dimerized Si0.5Ge0.5(100)-(2×1) with all dimer atoms singly capped by hydrogen, etch step (*Ge)2(*GeH)SiH + H2O2(g) → (*Ge)(*GeH)SiH(OH) + *Ge(OH) (H2O2 breaking the Si-Ge back bond), at the Si atom initially bonded to one H (1.49 Å) and three Ge (2.38, 2.39, 2.45 Å), 2.39 Å bond cleaved, 1.22 nm² surface cell
functional: r2SCAN+rVV10
remark: one random arrangement of the alloy
d(Si–O) of the new bond in the product: 1.68 Å
d(Ge–O) of the new bond in the product: 1.91 Å

a-Si2N2O with coverages of 1.7 nm⁻² for NH2, 3.4 nm⁻² for OH and 3.4 nm⁻² for NH, etch step (*NH)2(*O)Si(OH) + H2O(g) + H2O(g) → (*NH)2Si(OH)2 + *OH + H2O(g) (H2O breaking the Si-O back bond, with a second H2O as the proton's relay), at the Si atom initially bonded to two O (1.62, 1.66 Å) and two N (1.70, 1.73 Å), 1.66 Å bond cleaved, 1.18 nm² surface cell
functional: r2SCAN+rVV10
remark: its edge-sharing tetrahedra may be unusually reactive; one patch of a glass that a learned potential made; one site of one small amorphous model; the surface is metastable, as it has a lower form
d(Si–O) of the new bond in the product: 1.62 Å
d(O–H) of the new bond in the product: 0.99 Å

α-cristobalite SiO2(101) with 4.9 single silanols per nm², reaction O-SiH3* + OH → O-SiH2(OH)* + H (ligand's substitution by a radical; following O-H* + SiH3(NiPr2) → O-SiH3* + HNiPr2; the grafted Si is bonded to one O of the surface), 1.63 nm² cell
functional: r2SCAN+rVV10
d(Si–O) of the new bond in the product: 1.65 Å